Computed values

1. Ag2SiSeTe2 (Cmc21), (010) surface, 11.1 Å film: HSE06 surface energy 0.17 J/m²
2. Re3Ru (Imm2), (100) surface, 4.1 Å film: SevenNet-0 (machine-learned potential) surface energy 2.95 J/m²
3. GaNiCoHf(110) slab (F4̄3m, #216), 4.2-Å-thick slab: PBEsol surface energy 1.82 J/m²
4. InGaSb2 (Pmc21), (110) surface, 3.9 Å film: r2SCAN surface energy 0.38 J/m²
5. AgPtLa₂Mg₄(010) slab (Amm2, #38), 8.8-Å-thick slab: r2SCAN surface energy 0.97 J/m²
6. Sr6PtBi2 (P-62m), (10-10) surface, 15.2 Å film: HSE06 (remark: doubtful: it includes the strain energy of another functional's geometry) surface energy 0.40 J/m²
7. Pd5Au (Cmmm), (010) surface, 11.7 Å film: EAM (force field) surface energy 1.55 J/m²
8. NiVGe(110) slab (Pnma, #62), 7.7-Å-thick slab: HSE06 (remark: doubtful: it includes the strain energy of another functional's geometry) surface energy 2.18 J/m²
9. AuKCl₂(100) slab (C2/m, #12), 16.3-Å-thick slab: LDA (remark: doubtful: it includes the strain energy of another functional's geometry) surface energy 0.11 J/m²
10. FeIrCaGe₂(100) slab (I4̄m2, #119), 6.1-Å-thick slab: PBEsol surface energy 1.58 J/m²
11. W₄Ti(110) slab (I4/m, #87), 19.9-Å-thick slab: PBEsol surface energy 4.06 J/m²
12. Sc₂SbBi(010) slab (Pbcm, #57), 10.8-Å-thick slab: optB88-vdW (remark: doubtful: it includes the strain energy of another functional's geometry) surface energy 1.01 J/m²
13. CoY₃Te(110) slab (P2₁/m, #11), 10.4-Å-thick slab: LDA (remark: doubtful: it includes the strain energy of another functional's geometry) surface energy 1.33 J/m²
14. AlB₂P₂As(100) slab (C2, #5), 5.1-Å-thick slab: r²SCAN+SOC (remark: doubtful: it includes the strain energy of another functional's geometry) surface energy 1.32 J/m²
15. Ni₂BaSi(112̄0) slab (P6₃/mmc, #194), 10.0-Å-thick slab: HSE06 (remark: doubtful: it includes the strain energy of another functional's geometry) surface energy 0.99 J/m²
16. Au₃Pt(112̄0) slab (R3̄m, #166), 5.7-Å-thick slab: PET-OMat-S (machine-learned potential) surface energy 1.17 J/m²